At the LDA level, beta-MoGe2 (space group I4/mmm, #139) shows a DOS near E_F (about ±0.2 eV) of 0.221 states/eV per atom, a ⟨v_F⟩ of 4.135 10⁵ m/s, a Voigt–Reuss–Hill shear modulus of 146.6 GPa, an aggregate Young's modulus Y (VRH) of 347.6 GPa, a C11 of 342.1 GPa and a C12 of 119.9 GPa.

According to PBEsol, Sr4NbSb3O14 (space group Cm, #8) (biaxial ε_∥ = -1%, (001) plane) has an average volume per atom of 13.8 A^3/atom.

According to r2SCAN+rVV10, SnGeSeTe (space group Pm, #6) (biaxial ε_∥ = +3%, (001) plane) has a maximum first-shell Ge–neighbour separation r_max of 2.790 Å and a perpendicular strain ε_⊥ along the (001) normal of -1.451 %.

According to rVV10+U, the yttrium zinc silicide Y2ZnSi (space group P4/mmm, #123) (same cell size and shape as La2ZnSi) has a ⟨v_F⟩ of 3.530 10⁵ m/s.

According to r2SCAN, the Co-Pt-Cu compound CoPt2Cu (space group P4/mmm, #123) has an average volume per atom of 13.5 A^3/atom.

At the PBEsol+U level, MgCdZn2O4 (space group I-4m2) (remark: doubtful) shows a harmonic average of the effective mass of holes over crystal directions of 0.670 m_e.

At the HSE06 level, Al2SSe2 (space group I41md) (-1.2% uniaxial strain along [110]) shows an a of 6.967 Å, a c of 11.27 Å, a crystal density of 2.964 g cm⁻³, a mean NN distance of 2.286 Å, a smallest first-neighbour distance of sulfur of 2.203 Å and a maximum first-shell S–neighbour separation r_max of 2.203 Å.

At the PBEsol level, the La-Pd-Tl compound La2Pd2Tl (space group P4/mbm, #127) (at a pressure of 1.5 GPa) shows an average volume per atom of 23.6 A^3/atom.

According to SevenNet-l3i5 (machine-learned potential), FeCu3 (space group I4/mmm) has a Voigt–Reuss–Hill shear modulus of 40.83 GPa, an aggregate Young's modulus Y (VRH) of 111.1 GPa, a C11 of 162.7 GPa, a C12 of 105.0 GPa, a C13 of 128.7 GPa and a C33 of 152.4 GPa.

According to OFR2, the silver tin antimonide Ag4SnSb (space group P4mm, #99) has an enthalpy of formation of 0.04 eV atom⁻¹.

At the r2SCAN level, the Au-In-Sn compound Au2In2Sn (space group P-3m1, #164) shows an enthalpy of formation of -0.16 eV atom⁻¹.

At the r2SCAN level, the Ag-Co compound AgCo4 (space group I4/m, #87) shows a magnetic moment per atom of 1.46 μB/atom.